First-principles data

We ran WC on LiAuH2 (space group R-3m) (-3% uniaxial strain along [0001]) and found that its volume is 10 Å³ per atom.